Simulation summary

CdZn2Se3 (P3m1, no. 156), at 3 GPa; PBEsol; lowest optical phonon at the zone centre (negative if imaginary): 31.65 cm⁻¹